Q: What does r2SCAN+SOC give for a neutral N interstitial in Ga3NAsSb in Cm (36-atom cell)?
A: The electronic density of states near the Fermi level (within about 0.4 eV) is 0.118 states/eV per atom.

Q: What does GGA-PBEsol give for the (0001) surface of Au-Al compound AuAl in P6₃/mcm (9.5 Å film)?
A: The specific surface energy is 1.1 J/m².

Q: What does PET-MAD-S 1.6 (machine-learned potential) give for YSc5Rh3Pd3 in Imm2?
A: The atomic volume is 18 Å3/atom.

Task: estimate the r2SCAN meta-GGA result for the (001) surface of SrPtH₄ (strontium platinum hydride) in Immm (14.0 Å film).
Answer: specific surface energy 0.3 J/m²